DFT results

* ilmenite-type O3SiZn (R-3, rhombohedral), -2.25% strain applied along the [1-100] axis: MACE-MPA-0 (machine-learned potential) lowest optical-branch frequency at the BZ center (negative for an imaginary mode) 125.8 cm^-1
* ZnIn2Se4 (P-42m), +2% biaxial strain in the (001) plane: HSE06 hybrid DFT lowest optical-branch frequency at the BZ center (negative for an imaginary mode) 58.31 cm^-1
* rhombohedral CaISbSr (R3m, rhombohedral): r2SCAN meta-GGA lowest optical-branch frequency at the BZ center (negative for an imaginary mode) 49.48 cm^-1, directionally averaged lattice thermal conductivity κL at 300 K 0.854 W/(m·K), in-plane (⊥ c) lattice thermal conductivity at 300 K 0.942 W/(m·K), c-axis phonon thermal conductivity κph at T = 300 K 0.678 W/(m·K), directionally averaged lattice thermal conductivity at 300 K without isotope scattering 0.859 W/(m·K)
* cubic CmCo2 (Fd-3m, cubic), atoms placed on the CmPt2 lattice: DFT (PBEsol) lowest optical-branch frequency at the BZ center (negative for an imaginary mode) -30.59 cm^-1